{"formula": "BaO4Te", "sg": "P21/c, no. 14", "case": "O-site P (site 2 of 4), 1 in every 32 substituted", "xc": "DFT (PBEsol)", "calculated gap between filled and empty levels [eV]": 0.855}